Simulation summary

bare In0.5Ga0.5As(110), surface As atom (bonded to Ga and 2 In, and to Si of the adsorbate; 0.5 Å below the adsorbate-free surface's top heavy atom) beside reacted Si2Cl6 (split into Cl5Si2 (on As) and Cl (on Ga)), coverage 0.69 per nm²
functional: PBEsol ΔSCF on r2SCAN+rVV10 geometries
remark: its lab check passed, but had no case like this; the alloy is an ordered stand-in; its calibration, in a metal, may not carry over; other products may be lower
As 3d5/2 BE (vs. E_vac of the adsorbate-free surface, one-point calibration to experiment): 45.98 eV

bare Pd(111) slab, As atom (bonded to 3 Pd of the surface) of reacted AsH3 (split into As (on Pd) and 3 × H (on Pd)), adsorbate coverage of 0.95 per nm²
functional: PBEsol ΔSCF on r2SCAN+rVV10 geometries
remark: its lab check passed, but had no case like this; its calibration, in a metal, may not carry over; other products may be lower
EB(As 3d5/2) (EF = 0, calibrated to one experimental line): 40.91 eV